compound, symmetry, system, functional, remark, result
1T'-TaTe2, C2/m, "As substituting for Te (site 2 of 3), 1 in 18", r2SCAN+D3(BJ), "doubtful: the cells may differ in a second way, such as a distortion that only some of them made, so their differences needn't come from the stated change", unit cell dimension a 15.07 Å; lattice constant b 3.627 Å; c 9.396 Å; change in average atomic volume 0.349 %
tetragonal In₂CuAgS₄, I4̄2m, -, r2SCAN meta-GGA, -, unit cell dimension a 5.682 Å; c 11.29 Å; ρ 4.822 g cm⁻³; avg. NN distance r_NN 2.379 Å; minimum distance between any two atoms 2.299 Å
cubic AlV₃, Pm3̄n, "In dopant on an Al site (In(Al)), with 12.5% indium", r2SCAN meta-GGA, -, unit cell dimension a 4.805 Å; average of the 12 shortest interatomic distances from the doping site 2.785 Å; change in average atomic volume 1.376 %
TaNbWMo, Cmm2, -, r2SCAN meta-GGA, -, unit cell dimension a 3.220 Å; lattice constant b 4.606 Å; c 9.017 Å
orthorhombic Tl₄KBr₅, Immm, "S dopant on a Br site (SBr) (site 1 of 3), substituted fraction x = 1/15", r2SCAN meta-GGA, -, unit cell dimension a 4.645 Å; lattice constant b 6.607 Å; c 23.47 Å; average of the 6 shortest interatomic distances from the doping site 3.054 Å; change in average atomic volume -2.808 %
monoclinic ordered Cd₀.₆Hg₀.₄Te, Cm, "P dopant on a Te site (PTe) (site 2 of 5), substituted fraction x = 1/15", r2SCAN meta-GGA, -, unit cell dimension a 15.28 Å; lattice constant b 4.611 Å; c 11.27 Å; average of the 4 shortest interatomic distances from the doping site 2.502 Å; change in average atomic volume -2.474 %
VPdNi4, F-43m, -, r2SCAN meta-GGA, -, unit cell dimension a 6.526 Å
monoclinic Sn₅Ge₂Si₅, Pm, "Pb dopant on a Sn site (PbSn) (next to 1 Ge and 3 Sn), substituted fraction x = 1/10", r2SCAN meta-GGA, -, unit cell dimension a 7.334 Å; lattice constant b 4.193 Å; c 10.39 Å; average of the 4 shortest interatomic distances from the doping site 2.748 Å; change in average atomic volume 0.599 %